First-principles data

At the HSE06 level, neutral He_i in cubic ordered Sr0.75Ca0.25O [Pm-3m, No. 221] (32-atom supercell) shows a theoretical widest gap near the Fermi level of 4.901 eV and a theoretical gap between filled and empty levels of 4.901 eV.